Mn₂FeRhSi (P2₁) (element: N) was studied in r2SCAN meta-GGA, where its mean binding energy of N in the voids equals 1.01 eV, its swelling on filling with N equals 2.3 %, its energy above rivals once filled with N equals 122 meV per atom and its size of the change of volume for each N atom added equals 3.1 Å³.